Simulation summary

We ran r²SCAN on the (011) facet of AlNaSe<sub>2</sub> [#33] and found that its γ<sub>surf</sub> is 0.5 J/m².
We ran r²SCAN+rVV10 on the (20-1) facet of SnLa<sub>3</sub>Sb<sub>4</sub>S<sub>12</sub> [#1] (remark: may be polar) and found that its γ<sub>surf</sub> is 0.5 J/m².
We ran r²SCAN on the (101) facet of RhLi<sub>4</sub>H<sub>4</sub> [#87] and found that its γ<sub>surf</sub> is 0.7 J/m².
We ran r²SCAN on the (111) facet of D022 Pt<sub>3</sub>V [#139] and found that its γ<sub>surf</sub> is 2.2 J/m².
When the (01-12) facet of rhombohedral sodium niobate [#161] is calculated with r²SCAN+rVV10, the γ<sub>surf</sub> is 1.1 J/m².
When the (0001) facet of Th<sub>2</sub>Ba<sub>3</sub>Ge<sub>3</sub> [#193] is calculated with r²SCAN+rVV10, the γ<sub>surf</sub> is 0.7 J/m².
We ran r²SCAN on the (110) facet of half-Heusler PtLuSb [#216] and found that its γ<sub>surf</sub> is 1.3 J/m².
We ran r²SCAN+rVV10 on the (100) facet of AlCuSi<sub>2</sub>P<sub>4</sub> [#82] and found that its γ<sub>surf</sub> is 1.5 J/m².
We ran r²SCAN on the (201) facet of CoFeB [#127] and found that its γ<sub>surf</sub> is 2.8 J/m².
When the (100) facet of NbK<sub>2</sub>O<sub>3</sub>F [#107] is calculated with r²SCAN, the γ<sub>surf</sub> is 0.6 J/m².
We ran GGA-PBEsol on the (110) facet of CsCl-type ruthenium aluminide and found that its γ<sub>surf</sub> is 2.5 J/m².
When the (11-21) facet of Zn<sub>2</sub>SI<sub>2</sub> [#156] is calculated with r²SCAN+rVV10 (remark: may be polar), the γ<sub>surf</sub> is 0.3 J/m².
We ran r²SCAN+rVV10 on the (11-20) facet of SnPbP<sub>4</sub>N<sub>8</sub> [#160] and found that its γ<sub>surf</sub> is 1.6 J/m².
When the (3-2-12) surface of Y3As5O12 [R3] is calculated with r²SCAN (remark: perhaps lowered by a distortion), the γ<sub>surf</sub> is 0.7 J/m².
When the (211) facet of GaCuSi<sub>2</sub>P<sub>4</sub> [#121] is calculated with r²SCAN+rVV10, the γ<sub>surf</sub> is 1.2 J/m².
When the (-121) facet of Cd<sub>11</sub>Hg<sub>6</sub>PbSe<sub>6</sub>S<sub>12</sub> [#1] is calculated with r²SCAN+rVV10, the γ<sub>surf</sub> is 0.4 J/m².
When the (0001) facet of Ti<sub>6</sub>Au<sub>2</sub>N<sub>5</sub> [#166] is calculated with r²SCAN, the γ<sub>surf</sub> is 0.9 J/m².
We ran r²SCAN on the (10-1) facet of Ga<sub>7</sub>AgGd<sub>8</sub>O<sub>24</sub> [#14] and found that its γ<sub>surf</sub> is 1.5 J/m².
We ran r²SCAN on the (001) facet of U<sub>2</sub>KS<sub>2</sub>F<sub>4</sub> [#139] and found that its γ<sub>surf</sub> is 0.6 J/m².
We ran r²SCAN+rVV10 on the (01-11) facet of Ga<sub>3</sub>IrNi [#156] (spin polarization neglected) and found that its γ<sub>surf</sub> is 1.5 J/m².
When the (310) facet of Zr<sub>5</sub>CN<sub>4</sub> [#87] is calculated with r²SCAN, the γ<sub>surf</sub> is 1.6 J/m².
We ran r²SCAN on the (101) facet of WTa<sub>35</sub>N<sub>18</sub> [#1] and found that its γ<sub>surf</sub> is 2.8 J/m².
When the (11-1) facet of CuNi<sub>2</sub>P<sub>2</sub>O<sub>8</sub> [#14] is calculated with r²SCAN+U+rVV10, the γ<sub>surf</sub> is 1.1 J/m².
We ran r²SCAN+rVV10 on the (001) facet of Ta<sub>5</sub>Se<sub>2</sub> [#139] and found that its γ<sub>surf</sub> is 0.3 J/m².